Computed values

RhBiSe (P213, #198), at 10 GPa / HSE12s / volume: 19.3 Å³/atom
BaSrCa4La2Ni2 (I4/mmm, #139) / WC (remark: doubtful: it includes the strain energy of another functional's geometry) / energy of mixing from SrCa2LaNi and BaCa2LaNi in the P4/mmm structure: -0.977 meV/atom
Sc6As3Te2Se (C2/m, #12) / PET-MAD-S 1.6 (machine-learned potential) / transverse speed of sound in a polycrystal: 3.030 km/s / elastic Debye temperature: 356.2 K
SrCaZn4Bi4 (C2/m, #12) / GGA-PBEsol / volume: 27.6 Å³/atom